Calculated properties

[PET-OMat-S (machine-learned potential)] Ni2AuGa (P4/mmm): volume = 13 Å³/atom
[HSE12] MoMgN₂ (P6₃/mmc), (0001) biaxial strain, ε = +3%: calculated band gap = 0.8 eV
[WC] ScRb₂Cl₅ (P4/mmm) (remark: without LO-TO splitting): top optical phonon = 317 cm-1
[DFT (PBEsol)] Hf5TiFe4Ni2 (I4/mmm): longitudinal speed of sound in a polycrystal = 4.684 km/s, transverse speed of sound in a polycrystal = 2.291 km/s, elastic Debye temperature = 312.9 K
[r2SCAN+rVV10] GaAgSSe (C2/m), at the lattice parameters of InGaSSe (remark: without LO-TO splitting): top optical phonon = 301 cm-1
[HSE06 hybrid DFT] Al₄Ga₂Sb₃As₃ (Pmm2): calculated smallest direct gap = 1.433 eV
[WC] SnFe₅ (P3̄m1): net moment = 1.9 μB/atom
[HSE06 hybrid DFT] Ga₄InSb₃As₂ (R3m): calculated band gap = 0.0 eV